1T'-MoTe₂, r2SCAN structure, axes b < a < c | r2SCAN + Boltzmann transport with a constant mean free path (remark: this method missed its lab check; without dispersion, so weakly bound layers or chains may lie too far apart; so anisotropic that a polycrystal's value can lie far from the mean) | apparent carrier concentration from the magnitude of the mean Hall coefficient at 295 K: 0.112 ×10²² cm⁻³ | μH(295 K) per nm of mean free path: 3.91 cm² V⁻¹ s⁻¹
CuAl₂ (#140), vacancy-assisted Ta migration, on Al's site, paired with a vacancy of Al | r²SCAN (remark: not checked against measurements; activation energies built on it missed their lab check) | migration barrier within the (110) plane: 1.58 eV | upper limit on the migration energy for diffusion in all three dimensions: 3.23 eV | E_saddle,max (solute hops) − E_min (solute–vacancy pair): 1.58 eV
aqueous conversion of [Sn(C2H3N3)(H2O)3]²⁺ (distorted seesaw, singlet, ligand bound by 1 ring N, protonated at ring N) to [Sn(C2H3N3)(H2O)4]²⁺ (square pyramidal, singlet, ligand bound by 1 ring N, protonated at ring N), balanced by liquid water; ligand, in any protonation state: 1,2,4-triazole | LC-ωPBE-D3(BJ)/SMD//B3LYP-D4 with no outer waters (remark: not checked against measurements) | standard free energy change ΔG° at 25 °C: 10.9 kJ/mol
low-density amorphous InGaZnO₄ (5.53 g/cm³), O atom (bonded to 3 In; 2.82 Å from the defect) at interstitial H (charge +1; as a hydroxyl; nearest metals Zn at 2.3 Å, Zn at 2.4 Å, In at 2.5 Å, Ga at 2.7 Å and Ga at 3.4 Å) | HSE06 on r2SCAN geometries (remark: such values missed their lab check; a learned potential made the glass) | electric quadrupole coupling constant C_Q of the O-17 nucleus: 5.89 MHz
gas-phase bond fission of C₂H₆ yielding C₂H₅ + H, parent molecule: ethane | r2SCAN-D4//ωB97X-D3(BJ) (remark: not checked against measurements) | 0 K bond dissociation energy: 4.04 eV
NbCl₅ precursor or reactant on an unpassivated monoclinic ZrO₂(1̄11) surface, coverage 0.75 per nm², intact | r2SCAN+rVV10 | net QTAIM charge of the adsorbate: -0.33 e | ΔE_vac on adsorption: 0.77 eV
wurtzite Al0.67Sc0.33N with Ge on 6.25% of the cation sites and compensating vacancies on 2.08% of the cation sites, stress-free, one quasi-random Al28Sc16Ge3N48 cell, single domain | DFT-LDA (remark: not checked against measurements) | elastic stiffness constant C11: 291 GPa | elastic stiffness constant C12: 148 GPa | elastic stiffness constant C13: 128 GPa | elastic stiffness constant C33: 185 GPa | elastic stiffness constant C44: 94 GPa
amorphous In-Ga-Zn oxide (In:Ga:Zn = 2:2:1), O atom (of a hydroxyl; neighbours Ga at 1.88 Å (which has 4 O), In at 2.13 Å (5 O); H at 0.972 Å; 0.97 Å from the defect) at interstitial H (charge -1; as a hydroxyl; nearest metals Ga at 2.3 Å, In at 2.7 Å, Ga at 2.9 Å, In at 2.9 Å and Ga at 2.9 Å) | HSE06 ΔSCF on r2SCAN geometries (remark: a learned potential made the glass; metals trap two of the electrons, and in HSE06 such forms are almost never as stable as charge +1; without the cell's charged background, about 0.2 eV higher per unit of positive charge) | O 1s BE shift vs. mean O BE of the defect-free film: 2.17 eV
the reaction RuH2(PF3)4* → RuH2(PF3)3* + PF3* on Ru(0001) precovered with 5.7 CO per nm², 1.59 nm² cell | harmonic transition-state theory on rev-vdW-DF2 (remark: this method missed its lab check on clean surfaces' barriers; it may split as it lands; further bonds break past the saddle) | decadic logarithm of the forward rate coefficient in s⁻¹ at 200 °C: 12.1 | decadic logarithm of the forward rate coefficient in s⁻¹ at 300 °C: 12.2 | decadic logarithm of the forward rate coefficient in s⁻¹ at 400 °C: 12.2
gas-phase oxidative addition of H₂O to PtCl₂(CO)₂ to form PtH(OH)Cl₂(CO)₂ | ωB97X-D3(BJ) | activation entropy at 298 K and 1 bar relative to the separated reactants on the singlet surface: -140.9 J/(mol K) | zero-point energy correction to the activation enthalpy from separated reactants (singlet pathway): -1.9 kJ/mol
the gas-phase reaction HfCpCl3 + cyclo[OSiH2OSiH2OSiH2OSiH2] → Hf(OSiH2OSiH2OSiH2OSiH2Cl)CpCl2, second reactant: a molecular model of a siloxane ring of four Si; surface modeled: silica | r2SCAN-D4//ωB97X-D3(BJ) (remark: not checked against measurements; part of the path wasn't followed, so the barrier may be higher) | ΔH‡(298 K) from separated reactants on the singlet surface: 60.5 kJ/mol
gadolinium-doped Hf₀.₅Zr₀.₅O₂ in the polar Pca2_1 phase, Gd on 6.25% of cation sites with compensating V_O on 1.56% of O sites, (001) film at -2% biaxial strain, one quasi-random Hf15Zr15Gd2O63 cell | GGA-PBEsol (remark: not checked against measurements) | average low-frequency dielectric constant at constant strain: 23.0 | εzz^S (static, z along the film normal): 25.4 | one third of the trace of the optical dielectric tensor: 5.27 | long-axis (a) static dielectric constant, strain-clamped: 19.8 | κ along b (static, fixed strain): 23.9 | static dielectric constant along the polar c axis at fixed strain: 25.4
clean W(110), (1,3-cyclohexadiene)(p-cymene)ruthenium adsorbed, 1.13 nm² cell, gas at 10 Pa | transition-state theory on rev-vdW-DF2//r2SCAN+rVV10 (remark: this method missed its lab check on desorption; crowded by its periodic images; the adsorbed molecule has a nearly broken bond) | lg θeq for molecular adsorption at 250 °C, with no reactions considered: 0.0
H₂O₂ adsorbed on the hydrogen-terminated Si₀.₅Ge₀.₅(100) surface with a (2×1) dimer reconstruction and a single H on each dimer atom, coverage 0.82 per nm², intact | r2SCAN+rVV10 (remark: one random arrangement of the alloy; at best metastable, as a reacted form is lower in r2SCAN+rVV10) | nearest nonbonded approach of adsorbate H to surface H: 1.84 Å | largest O-H bond length change upon adsorption: 0.006 Å | largest O-O bond length change, adsorbed minus free molecule: -0.001 Å
(0001)-oriented AlN whose top aluminum layer is 75% NH₂-capped and 25% NH₃-capped, etch step *Al + *NH2 + HCl(g) → *Al-Cl + NH3(g) (HCl turning NH2 into NH3), 1.00 nm² cell | rev-vdW-DF2//r2SCAN+rVV10 (remark: not checked against measurements; a higher saddle may lie on the way; a lower path may exist; the polar slab has an unscreened field; the saddle covers only a later part of the step; the saddle may be that of another motion) | forward barrier from the starting geometry of the path: 1.19 eV | energy of the transition state with respect to the infinitely separated reactants: 0.32 eV
amorphous SiO₂ surface bearing 4.1 OH groups per nm², reaction O-H* + RuO4 → O-RuO3(OH)* at a full inhibitor layer of 1,2,4-triazole (bound by triazole + OH* → C2H2N3* + H2O; 3.4 per nm²), 1.45 nm² cell | r2SCAN+rVV10 (remark: an unconfirmed saddle; one patch of a glass that a learned potential made; the slab has a lower form) | Bader atomic charge of the H atom taking part in the reaction, at the transition state: 0.64 e | Bader atomic charge of the Ru atom taking part in the reaction, at the transition state: 2.37 e